monoclinic hafnium oxide (P21/c), pair made of copper in an interstitial position and a strontium-on-hafnium substitution, defect charge of -1 | DFT-r2SCAN (remark: such values missed their lab check) | initial-state chemical shift of the oxygen 1s binding energy for one atom 3.2 Å from the centre of the defect, referenced to the perfect lattice: 0.41 eV | initial-state chemical shift of the oxygen 1s binding energy for one atom 3.4 Å from the centre of the defect, referenced to the perfect lattice: -0.55 eV | initial-state chemical shift of the oxygen 1s binding energy for one atom 3.5 Å from the centre of the defect, referenced to the perfect lattice: -0.14 eV | initial-state chemical shift of the oxygen 1s binding energy for one atom 3.7 Å from the centre of the defect, referenced to the perfect lattice: -0.63 eV | initial-state chemical shift of the oxygen 1s binding energy for one atom 3.8 Å from the centre of the defect, referenced to the perfect lattice: -0.15 eV | initial-state chemical shift of the oxygen 1s binding energy for one atom 4.3 Å from the centre of the defect, referenced to the perfect lattice: -0.48 eV
monoclinic zirconia, pair made of a chlorine-on-oxygen substitution and a calcium-on-zirconium substitution, charge -2, spin 1/2, on the O site with 3 Zr at a mean 2.09 Å, about C1 symmetry, nucleus: Zr with 7 O at 2.07 to 2.29 Å, 3.11 Å from the atom with the most spin | DFT-HSE06 (remark: hardly checked against measurements for such a metal; much of the isotropic part may be the PAW potential's error; the isotropic part is numerically unsure by about 3 MHz; the orbital term is left out, and may be large; the isotropic part lacks core polarization) | A(⁹¹Zr) principal value (smallest in magnitude): 16.8 MHz | intermediate-magnitude principal value of the ⁹¹Zr hyperfine tensor: 35.0 MHz | largest-magnitude principal value of the ⁹¹Zr hyperfine tensor: 42.8 MHz
3C-SiC (F-43m), B on Si's site next to a vacancy of Si, 3C polytype, charge -1, spin 1, about Cs symmetry, nucleus: C with 3 Si at 1.84 Å, with the most spin | DD-PBE0 on HSE06 geometries (remark: the ground state is unsure; may be spin-contaminated) | ¹³C isotropic hyperfine parameter a_iso: 52.4 MHz | dipolar ¹³C hyperfine coupling constant T (A∥ = a_iso + 2T): 28.3 MHz | integrated spin magnetization in the atom's Voronoi volume: 0.655 electrons
SiH2I2 adsorbed on fluorinated bixbyite In2O3(111), with 3.4 bridging F per nm², coverage 0.56 per nm², reacted: split into SiH2I (on O) and I (on In), 1 I-Si bond opened | ωB97M-V//r²SCAN+rVV10 (remark: not checked against measurements; other products may be lower) | reactive adsorption energy relative to the gas-phase molecule (negative = exothermic): -2.57 eV